Calculated properties

Na(110) on MgO(110) (rock salt structure) was studied in r²SCAN+rVV10 (remark: this method failed a lab check: a work of adhesion's change between two substrates), where its work of interfacial separation per unit area equals 1.23 J/m^2, its metal–substrate work of adhesion Wa (not exceeding 2σ_metal) equals 0.53 J/m^2 and its wetting angle θ equals 0 °.
Within r²SCAN+rVV10, CrB₄ (101) (Pnnm)/LaPt₂ (100) (Fd3̄m) is found to have an interface separation energy of 3.32 J/m^2, a minimum distance across the interface d_min of 2.14 Å and a Φ(CrB₄) − Φ(LaPt₂) of 1.36 eV.
Within r²SCAN+rVV10, Zn (0001) (P6₃/mmc)/Si₃Ge (210) (P4̄m2) [diamond structure (310)] (remark: this method failed a lab check: work of separation) is found to have an interface separation energy of 1.36 J/m^2.
Within r²SCAN+rVV10, RhTe (101̄0) (P6₃/mmc)/TaO₂ (100) (P4₂/mnm) is found to have an interface separation energy of 0.29 J/m^2, a minimum distance across the interface d_min of 2.94 Å and a Φ(RhTe) − Φ(TaO₂) of 0.07 eV.